Computed values

According to rev-vdW-DF2//r2SCAN+rVV10, the reaction Ge* + WF6(g) → [1 W in Ge's place, with 2 F adsorbed]* + GeF4(g) at a top Ge atom (originally bonded to 5 O) on bare rutile GeO2(110) (1.43 nm² cell) (remark: not checked against measurements; sensitive to the slab's thickness) has a reaction energy of the conversion of -0.43 eV.